Computed values

With r2SCAN+rVV10, we obtain for the reaction (O)2Al(OiPr)* + H2O → (O)2Al(OH)* + iPrOH (co-reactant's ligand exchange; following O-H* + AlMe2(OiPr) → O-AlMe(OiPr)* + CH4 and then O-H* + O-AlMe(OiPr)* → (O)2Al(OiPr)* + CH4; the grafted Al is bonded to one Al, two O and one OH of the surface) on hydroxylated α-Al2O3(0001) with 15.3 bridging OH/nm² (1.37 nm² supercell) (remark: this method missed its lab check on barriers) an activation energy with respect to the adsorbed reactant of 0.63 eV, a transition-state energy relative to the separated reactants of -0.19 eV, a reverse barrier height with respect to the products in their adsorbed state of 0.40 eV and an overall kinetic barrier for reaction and desorption (largest cumulative climb between any state and a later one) of 0.98 eV.
Calculations on the reaction H* + H* → H2(g) (recombinative desorption) at the two atoms of one dimer (Si-H and Si-H) on otherwise clean Si(001)-2×1, with one Sn atom in the nearest like top site that isn't bonded to the site (2.36 nm² cell) with RPBE//r2SCAN+rVV10 (remark: r2SCAN+rVV10 missed its lab check on barriers) yield an activation energy of 2.31 eV and a reverse barrier height with respect to the products in their adsorbed state of 0.68 eV.
With RPBE//r2SCAN+rVV10, we obtain for the reaction SiH2Cl* → SiH* + HCl(g) (elimination from an adsorbed fragment; the group's Cl leaves with one of its own H atoms) at two bonded surface atoms (Si-SiH2Cl and Si-H) on otherwise H-covered Si(110) (1.25 nm² cell) (remark: not checked against measurements) an activation energy of 2.53 eV, a reverse barrier height with respect to the products in their adsorbed state of 0.07 eV and an overall kinetic barrier for reaction and desorption (largest cumulative climb between any state and a later one) of 2.53 eV.
With optB88-vdW//r2SCAN+rVV10, we obtain for the reaction O-[C4H12NSi]* + MoCl5 → O-MoCl4* + [C4H12NSi]Cl at a full inhibitor layer of bis(dimethylamino)dimethylsilane (bound by SiMe2(NMe2)2 + H* → SiC4H12N* + C2H7N; 0.7 per nm²) on methylated a-SiO2 representing SiOCH, with surface densities of 2.8 nm⁻² for Si-CH3 and 1.4 nm⁻² for OH (surface cell area 1.45 nm²) (remark: not checked against measurements; one patch of a glass that a learned potential made; the adsorbed precursor is ionized, so this holds only at about one per cell; the slab may have a lower form) an energy barrier with respect to the adsorbed state of 2.79 eV.
Calculations on the reaction N-H* + PH2(tBu) → N-PH2* + isobutane (PH2(tBu) = (tert-butyl)phosphine) on amorphous Si3N4 film surface with NH2 and NH site densities of 4.3 and 4.3 nm⁻², respectively (surface cell area 1.16 nm²) with ωB97M-V//r2SCAN+rVV10 (remark: r2SCAN+rVV10 missed its lab check on barriers; its edge-sharing tetrahedra may be unusually reactive; one patch of a glass that a learned potential made; the slab has a lower form) yield an energy barrier with respect to the adsorbed state of 2.92 eV and a transition-state energy relative to the separated reactants of 2.34 eV.
With ωB97M-V//r2SCAN+rVV10, we obtain for the reaction C3H9OSi* + H2O → C3H10OSi + OH* at a full inhibitor layer of (diethylamino)trimethylsilane (bound by SiMe3(NEt2) + H* → SiC3H9* + C4H11N; 2.5 per nm²) on a-HfO2 with an OH site density of 6.7 sites/nm² (surface cell area 1.19 nm²) (remark: r2SCAN+rVV10 missed its lab check on layers' densities and losses; one patch of a glass that a learned potential made) an energy barrier with respect to the adsorbed state of 0.80 eV, a transition-state energy relative to the separated reactants of 0.05 eV, an E(adsorbed products) − E(separated reactants) of -0.03 eV, an E(separated products) − E(separated reactants) of 0.52 eV and a ΔE_des (gaseous product) of 0.55 eV.
With HSE06-D3(BJ)//r2SCAN+rVV10 with a ωB97M-V cluster correction, we obtain for the etch step (*Ge)3GeH + HF(g) → (*Ge)3GeF + H2(g) (HF replacing H) on Ge(111) with a single hydrogen atom chemisorbed on each first-layer germanium atom (cell area 1.25 nm²) (remark: r2SCAN+rVV10 missed its lab check on barriers) a reaction barrier measured from the adsorbed initial state of 1.58 eV, a transition-state energy relative to the separated reactants of 1.46 eV and an energy barrier for the back reaction from the adsorbed product complex of 1.83 eV.
With rev-vdW-DF2//r2SCAN+rVV10, we obtain for the reaction C2H3O2* → C2H3O* + O* at a full inhibitor layer of acetic acid (bound by AcOH → C2H3O2* + ½ H2; 5.6 per nm²) on clean TiN(100) surface (surface cell area 1.78 nm²) (remark: r2SCAN+rVV10 missed its lab check on layers' densities and losses) an activation barrier of 2.33 eV.
With rev-vdW-DF2//r2SCAN+rVV10, we obtain for the reaction MoO2Cl2 → MoOCl* + O* + Cl* (in which further bonds part too) on clean C54-TiSi2(001) (surface cell area 1.57 nm²) (remark: r2SCAN+rVV10 missed its lab check on barriers; a lower path may exist; other bonds change too; the slab has a lower form) an energy barrier with respect to the adsorbed state of 0.30 eV and a transition-state energy relative to the separated reactants of -4.89 eV.
With optB88-vdW//r2SCAN+rVV10, we obtain for the reaction MoF6 → MoF5* + F* on bare Cu(100) slab (surface cell area 1.01 nm²) (remark: r2SCAN+rVV10 missed its lab check on barriers) an energy barrier with respect to the adsorbed state of 1.13 eV and a transition-state energy relative to the separated reactants of -0.22 eV.
With r2SCAN+rVV10, we obtain for the reaction H* + H* → H2(g) (recombinative desorption) at the two atoms of the upper terrace's last dimer (Ge-H and Ge-H) on otherwise bare Si(001)-2×1 surface with rebonded SB-type steps (4.73 nm² supercell) (remark: this method missed its lab check on barriers; the steps were kept buckled, though a level form with spins is lower in some methods) an activation energy of 1.91 eV.
Calculations on the reaction C2H4(g) → C2H4* (addition to dangling bonds; one C atom bonds to each site) at two neighbouring atoms of a step's edge (bare C and bare C) on bilayer-stepped 4H-SiC(0001), otherwise H-saturated (2.62 nm² supercell) with RPBE//r2SCAN+rVV10 (remark: r2SCAN+rVV10 missed its lab check on barriers; a spin crossing wasn't calculated; a structure isn't fully relaxed; its electronic state is in doubt) yield an activation energy with respect to the adsorbed reactant of 0.56 eV, a transition-state energy relative to the separated reactants of 0.71 eV, a reverse activation barrier E_a(rev) of 3.00 eV and a maximum uphill energy along the reaction pathway, from any state to any later one of 0.71 eV.